Calculated properties

Task: estimate the DFT-r2SCAN result for LiAuF2 (#194).
Answer: net moment 0.00 μB per atom

Q: What does DFT-r2SCAN give for K2Ni2Sn(CN)4 (#42)?
A: The volume is 17.0 Å³ per atom.

Task: estimate the r2SCAN+rVV10 result for Pb4Y3F17 (R-3).
Answer: net moment 0.00 μB per atom

Q: What does DFT-HSE06 give for BaAg2O2 (#141)?
A: The calculated band gap is 3.09 eV.